formula & case & functional & remark & result \\
\hline
Si3Ge (P-4m2) with Tl on 2.08% of the Si sites (7.5×10²⁰ cm⁻³) & ordered alloy, periodic array of neutral dopants, site beside 2 Si and 2 Ge, at the undoped r2SCAN lattice, site symmetry mm2, no spin-orbit coupling & LAK on r²SCAN geometries & not checked against measurements; another form is close in energy, and other methods may prefer it & doping-induced shift of the lowest VBM-derived level -0.668 eV; SW of the lowest VBM sublevel 9 %; energy of the second-lowest VBM-derived level in the doped crystal relative to the undoped VBM 0.171 eV; Bloch spectral weight of the second level of the split VBM in order of increasing energy 43 %; shift on doping of the third-lowest level of the split valence band edge 0.263 eV; spectral weight of the third-lowest split valence-band-edge level 39 % \\
hexagonal SiC (4H, P6₃mc) with 3.0×10²¹ Be atoms/cm³ occupying 6.25% of the Si positions & periodic supercell, dopant charge state q = 0, h site next to 4 C, undoped r2SCAN cell parameters, site point group 3m, SOC not included & TASK on r²SCAN geometries & not checked against measurements; another form is close in energy, and other methods may prefer it; its carriers are neither clearly free nor bound; the valence band edge is ill-defined & shift of the lowest minority-spin VBM-derived level upon doping -0.250 eV; minority-spin spectral weight carried by the lowest level arising from the splitting of the valence band maximum (VBM) 48 %; change in energy with doping of the next-to-lowest level split from the top of the valence band, for minority spin 0.704 eV; minority-spin spectral weight of the second-lowest level of the split valence band edge 49 % \\
Ge-substituted GaP (F-43m, 1.56% Ge occupancy on the P site, 3.9×10²⁰ cm⁻³) & regularly spaced neutral dopants, constrained to the pristine r2SCAN cell, no SO coupling & TASK on r²SCAN geometries & not checked against measurements & doping-induced shift of the lowest VBM-derived level -0.326 eV; SW of the lowest VBM sublevel 21 %; energy of the second-lowest VBM-derived level in the doped crystal relative to the undoped VBM 0.163 eV; Bloch spectral weight of the second level of the split VBM in order of increasing energy 78 % \\
Cl-substituted InP (F-43m, 3.12% Cl occupancy on the P site, 6.1×10²⁰ cm⁻³) & periodic array of neutral dopants, at the undoped r2SCAN+rVV10 lattice, site symmetry m, no spin-orbit coupling & DFT (r2SCAN) & not checked against measurements; the host is distorted throughout the cell & doping-induced shift of the lowest VBM-derived level -0.296 eV; SW of the lowest VBM sublevel 8 %; energy of the second-lowest VBM-derived level in the doped crystal relative to the undoped VBM -0.087 eV; Bloch spectral weight of the second level of the split VBM in order of increasing energy 59 %; shift on doping of the third-lowest level of the split valence band edge 0.110 eV; spectral weight of the third-lowest split valence-band-edge level 23 % \\
Mg-substituted AlP (F-43m, 3.12% Mg occupancy on the Al site, 7.6×10²⁰ cm⁻³) & regularly spaced neutral dopants, constrained to the pristine r2SCAN cell, no SO coupling & DFT (r2SCAN) & not checked against measurements & doping-induced shift of the lowest VBM-derived level -0.404 eV; SW of the lowest VBM sublevel 9 %; energy of the second-lowest VBM-derived level in the doped crystal relative to the undoped VBM 0.086 eV; Bloch spectral weight of the second level of the split VBM in order of increasing energy 90 % \\
Si3Ge:Zn (P-4m2, [Zn] = 7.5×10²⁰ cm⁻³, 6.25% of Ge sites) & ordered alloy, neutral dopants in a periodic supercell, undoped r2SCAN lattice parameters, without SOC & DFT (r2SCAN) & not checked against measurements & doping-induced shift of the lowest VBM-derived level -0.710 eV; SW of the lowest VBM sublevel 13 %; energy of the second-lowest VBM-derived level in the doped crystal relative to the undoped VBM 0.253 eV; Bloch spectral weight of the second level of the split VBM in order of increasing energy 85 % \\
2H-MoS2 (P63/mmc) with N on 1.56% of the S sites (5.8×10²⁰ cm⁻³) & bulk layered crystal, periodic array of neutral dopants, at the undoped r2SCAN+rVV10 lattice, no spin-orbit coupling & r²SCAN on r²SCAN+rVV10 geometries & not checked against measurements & doping-induced shift of the lowest VBM-derived level -0.592 eV; SW of the lowest VBM sublevel 14 %; energy of the second-lowest VBM-derived level in the doped crystal relative to the undoped VBM 0.130 eV; Bloch spectral weight of the second level of the split VBM in order of increasing energy 84 % \\
hexagonal SiC (4H, P6₃mc) with 3.0×10²¹ Pb atoms/cm³ occupying 6.25% of the Si positions & periodic supercell, dopant charge state q = 0, h site next to 4 C, undoped r2SCAN cell parameters, site point group 3m, SOC not included & DFT (r2SCAN) & not checked against measurements; another form is close in energy, and other methods may prefer it; the valence band edge is ill-defined & doping-induced shift of the lowest VBM-derived level -0.358 eV; SW of the lowest VBM sublevel 42 %; energy of the second-lowest VBM-derived level in the doped crystal relative to the undoped VBM 0.315 eV; Bloch spectral weight of the second level of the split VBM in order of increasing energy 49 % \\
3C-SiC:Pb (F-43m, 1.56% of Si sites, [Pb] = 7.6×10²⁰ cm⁻³) & regularly spaced neutral dopants, constrained to the pristine r2SCAN cell, no SO coupling & LAK on r²SCAN geometries & not checked against measurements & doping-induced shift of the lowest VBM-derived level -0.311 eV; SW of the lowest VBM sublevel 15 %; energy of the second-lowest VBM-derived level in the doped crystal relative to the undoped VBM 0.059 eV; Bloch spectral weight of the second level of the split VBM in order of increasing energy 82 % \\
Cd-substituted BP (F-43m, 1.56% Cd occupancy on the B site, 6.7×10²⁰ cm⁻³) & regularly spaced neutral dopants, constrained to the pristine r2SCAN cell, no SO coupling & DFT (r2SCAN) & not checked against measurements; its carriers are neither clearly free nor bound; the valence band edge is ill-defined & doping-induced shift of the lowest VBM-derived level -0.355 eV; SW of the lowest VBM sublevel 48 %; energy of the second-lowest VBM-derived level in the doped crystal relative to the undoped VBM 0.397 eV; Bloch spectral weight of the second level of the split VBM in order of increasing energy 49 % \\
niobium-doped cubic SrTiO3 (space group Pm-3m), 12.5% Ti-site substitution, 2.1×10²¹ cm⁻³ & regularly spaced neutral dopants, constrained to the pristine r2SCAN cell, no SO coupling & DFT (r2SCAN) & not checked against measurements; forms that distort the whole host were lower & doping-induced shift of the lowest VBM-derived level -0.307 eV; SW of the lowest VBM sublevel 27 %; energy of the second-lowest VBM-derived level in the doped crystal relative to the undoped VBM -0.113 eV; Bloch spectral weight of the second level of the split VBM in order of increasing energy 73 % \\
Al_Zn-doped Zn2SnO4 (P4122) at 6.25% site fraction, 1.5×10²¹ Al/cm³ & neutral dopants periodically arranged on sites of symmetry 2 with 6-fold oxygen coordination, undoped lattice constants from r2SCAN, SOC omitted & DFT (r2SCAN) & not checked against measurements & doping-induced shift of the lowest VBM-derived level -0.462 eV; SW of the lowest VBM sublevel 12 %; energy of the second-lowest VBM-derived level in the doped crystal relative to the undoped VBM -0.054 eV; Bloch spectral weight of the second level of the split VBM in order of increasing energy 45 %; shift on doping of the third-lowest level of the split valence band edge 0.034 eV; spectral weight of the third-lowest split valence-band-edge level 29 % \\